Calculated properties

formula; space group; case; functional; isotropic part of the surface stress tensor (positive for tension) [N/m]
Bi2CaO5; Cmcm; (001) surface plane, terminated by a half-occupied layer of CaO, with O beneath; DFT (r2SCAN); -0.5
Ca2CrN3; P-1; (110) surface plane, Ca-terminated, with N beneath; DFT (r2SCAN); 0.2
Nb2VO6; P42/mnm; (001) surface, ending in half a plane of VO2 over NbO2; DFT (r2SCAN); 0.7
B2 GaRh; -; (100) surface plane, terminated by a half-occupied layer of Ga, with Rh beneath; DFT (r2SCAN); 2.0
SeTe; I4/mmm; (001) surface plane, Se-terminated, with Te beneath; r2SCAN+rVV10; 0.2
Ba2S3Zn; Pnma; (013) surface plane, Zn-terminated, with Ba beneath; r2SCAN+rVV10; 0.4
KHC2O4; P21/c; (010) surface, ending in KO over O; r2SCAN+rVV10; 0.2
GeP2Ru3Sc3; P-62m; (10-10) surface plane, Sc-terminated, with P beneath; DFT (r2SCAN); 1.8
IrNb; Pmma; (101) surface plane, Ir-terminated, with Nb beneath; DFT (r2SCAN); 2.1
Ca2Cu2Ga; Immm; (001) surface plane, Ca-terminated, with Cu2Ga beneath; DFT (r2SCAN); 1.2
Cu2MgY2; P4/mbm; (100) surface plane, Y-terminated, with Cu beneath; DFT (r2SCAN); 0.5
ordered NiGe0.5Si0.5; P21/m; (10-1) surface plane, Ge-terminated, with Si beneath; DFT (r2SCAN); 2.9
ordered CdTe0.5S0.5; I-42d; (001) surface plane, terminated by a half-occupied layer of Cd, with TeS beneath; r2SCAN+rVV10; 0.1
Rh5ScY4; P4/mmm; (110) surface plane, Rh5ScY4-terminated, with Rh5ScY4 beneath; DFT (r2SCAN); 2.8
La2N4Sr3; C2/m; (001) surface plane, La-terminated, with N beneath; DFT (r2SCAN); 0.9
double perovskite Ba2CaMoO6; -; (111) surface plane, terminated by a half-occupied layer of Ca, with Ba beneath; DFT (r2SCAN); 0.8
orthorhombic copper germanium selenide; Imm2; (010) surface plane, CuSe-terminated, with GeSe beneath; DFT (r2SCAN); -0.2
ilmenite-type CuO3V; R-3; (0001) surface plane, Cu-terminated, with 3 O beneath; DFT (r2SCAN); -2.0
Ca2MgO6Ru; P21/c; (10-1) surface plane, O-terminated, with O beneath; DFT (r2SCAN); -0.2
Al3La2MgPd4; P-4m2; (112) surface plane, Al-terminated, with Pd beneath; DFT (r2SCAN); 1.0
CdNi2Pr2; P4/mbm; (201) surface plane, Ni-terminated, with Pr beneath; DFT (r2SCAN); 0.7
CoPd3Cu2; P4/mmm; (100) surface, ending in half a plane of CoCu2 over 3 Pd; DFT (r2SCAN); 1.7
AlF6InV; P312; (0001) surface plane, terminated by a half-occupied layer of In, with 3 F beneath; r2SCAN+U; 0.2
MoO4Sr2; Pbca; (100) surface plane, terminated by a half-occupied layer of O, with Sr2MoO2 beneath; r2SCAN+U; 0.8
DyPd2Sn; Fm-3m; (111) surface plane, terminated by a half-occupied layer of Sn, with Pd beneath; DFT (r2SCAN); 1.1
CsO6UV; P21/c; (100) surface plane, Cs-terminated, with O beneath; DFT (r2SCAN); 0.1
Cu2Mg2Sb4Sr3; P-3m1; (10-10) surface plane, terminated by a half-occupied layer of Sr, with MgCuSb2 beneath; r2SCAN+rVV10; -0.3
ordered Sr0.5Ca0.5Se; R-3m; (10-17) surface plane, terminated by a half-occupied layer of Sr, with Se beneath; r2SCAN+rVV10; 0.3
La3SnO2; I4/mmm; (101) surface, ending in half a plane of Sn over La; DFT (r2SCAN); 1.7
BaIr2O6; P-31m; (10-11) surface plane, terminated by 2 O, with Ir beneath; DFT (r2SCAN); 0.6
CuSi2Ti; P4/nmm; (112) surface plane, Si-terminated, with Ti beneath; DFT (r2SCAN); 2.1
Ca5Sb3; P63/mcm; (0001) surface, ending in half a plane of Ca over Ca3Sb3; r2SCAN+rVV10; 0.1